Simulation summary

Q: What does DFT-PBEsol give for MgZr2N(11-20) (R3m) (d_slab = 4.9 Å)?
A: The work function φ is 3.35 eV.

Task: estimate the WC result for Pt2Cu(001) (Cmcm) (d_slab = 9.7 Å).
Answer: work function φ 5.50 eV